[r²SCAN+rVV10] bilayer with ZrNI on top of Bi₂Te₂Se: interfacial dipole step ΔV = -0.078 eV